Simulation summary

| Compound | Space group | observed | Functional | Density [g/cm³] | Energy above competing phases [meV/atom] | Cohesive energy [eV/atom] |
|---|---|---|---|---|---|---|
| CuGaSnSe4 | I-4 | CuGaSnSe4 (tetragonal): density 5.42 g/cm³ (calculated from X-ray cell) | r²SCAN | 5.36 | 7 | 3.38 |